DFT results

Calculations on the (100) surface of InMnF3 (space group Ama2) (4.1 Å film) with HSE06 hybrid DFT (remark: not the ground state) yield a γ_surf of 0.17 J m-2.
With HSE12s, we obtain for a (010)-oriented surface of ytterbium bromide (YbBr2) (space group Pbcn, no. 60) (8.1 Å film) (remark: doubtful: it includes the strain energy of another functional's geometry) a γ_surf of 0.27 J m-2.
Calculations on NaCl-type NpSe(110) surface (12.1 Å film) with MACE-MPA-0 (machine-learned potential) yield a γ_surf of 1.08 J m-2.
Calculations on Pb3Se2Te(10-10) surface (space group P-3m1, no. 164) (11.4 Å film) with optB88-vdW (remark: doubtful: it includes the strain energy of another functional's geometry) yield a γ_surf of 0.51 J m-2.
Calculations on a (100)-oriented surface of cesium palladium hydride (Cs2PdH4) (space group P42/mnm, no. 136) (12.2 Å film) with r2SCAN meta-GGA yield a γ_surf of 0.18 J m-2.
Calculations on the (100) surface of YFeSi (space group P4/nmm) (12.0 Å film) with BEEF-vdW (remark: doubtful: it includes the strain energy of another functional's geometry) yield a γ_surf of 1.78 J m-2.
With r2SCAN meta-GGA, we obtain for eta-AuSn4(100) surface (space group Ccce, no. 68) (9.8 Å film) a γ_surf of 0.50 J m-2.
With rev-vdW-DF2, we obtain for intermetallic RhSn2(101) surface (space group I4/mcm, no. 140) (10.6 Å film) (remark: doubtful: it includes the strain energy of another functional's geometry) a γ_surf of 1.03 J m-2.
Calculations on the (110) surface of V2MoPd (space group P4/mmm) (8.7 Å film) with PET-OMAD-S (machine-learned potential) yield a γ_surf of 2.26 J m-2.
Calculations on intermetallic Ir2CoPt(110) surface (space group P4mm, no. 99) (7.6 Å film) with PET-OMat-S (machine-learned potential) yield a γ_surf of 2.54 J m-2.
Calculations on intermetallic TiZn6(0001) surface (space group R-3m, no. 166) (6.9 Å film) with r2SCAN+rVV10 yield a γ_surf of 1.38 J m-2.
Calculations on the (110) surface of B2 HfRu (space group Pm-3m) (4.5 Å film) with SevenNet-l3i5 (machine-learned potential) yield a γ_surf of 1.78 J m-2.
With SevenNet-l3i5 (machine-learned potential), we obtain for a (100)-oriented surface of silver zinc aluminum selenide (AgZn2AlSe4) (space group I-42m, no. 121) (5.8 Å film) a γ_surf of 0.48 J m-2.
With HSE06 hybrid DFT, we obtain for intermetallic WPd3(100) surface (space group Pmmn, no. 59) (9.0 Å film) (remark: doubtful: it includes the strain energy of another functional's geometry) a γ_surf of 2.04 J m-2.
With PET-OMat-S (machine-learned potential), we obtain for Mg3Zn3S5Se(010) surface (space group Cm, no. 8) (11.8 Å film) a γ_surf of 0.49 J m-2.
With vdW-DF2, we obtain for intermetallic Co3PdNi2(11-20) surface (space group P-6m2, no. 187) (7.6 Å film) (remark: doubtful: it includes the strain energy of another functional's geometry) a γ_surf of 1.41 J m-2.
Calculations on ordered In0.5Al0.5S(100) surface (space group I4/mcm, no. 140) (7.8 Å film) with DFT (PBEsol) yield a γ_surf of 0.14 J m-2.
With MACE-MPA-0 (machine-learned potential), we obtain for the (001) surface of NpS (space group Fm-3m) (8.1 Å film) a γ_surf of 0.83 J m-2.
With PET-OMat-S (machine-learned potential), we obtain for the (001) surface of CuMoO4-III (space group P-1) (17.4 Å film) (remark: not the ground state) a γ_surf of 0.26 J m-2.
With r2SCAN+SOC, we obtain for a (111)-oriented surface of scandium indium nitride (Sc6In2N) (space group Fm-3m, no. 225) (10.3 Å film) (remark: doubtful: it includes the strain energy of another functional's geometry) a γ_surf of 1.29 J m-2.
Calculations on a (100)-oriented surface of hafnium nickel germanide (Hf4NiGe) (space group I422, no. 97) (12.9 Å film) with HSE06 hybrid DFT (remark: doubtful: it includes the strain energy of another functional's geometry) yield a γ_surf of 2.21 J m-2.
With PET-OMat-S (machine-learned potential), we obtain for intermetallic Mn2AgAl3(101) surface (space group P4/mmm, no. 123) (10.7 Å film) a γ_surf of 1.54 J m-2.
Calculations on a (010)-oriented surface of cadmium mercury sulfide (CdHg2S3) (space group Cc, no. 9) (12.4 Å film) with r2SCAN meta-GGA yield a γ_surf of 0.33 J m-2.
Calculations on intermetallic Sc4ZrCu5(101) surface (space group P4/mmm, no. 123) (12.6 Å film) with MACE-MPA-0 (machine-learned potential) yield a γ_surf of 1.49 J m-2.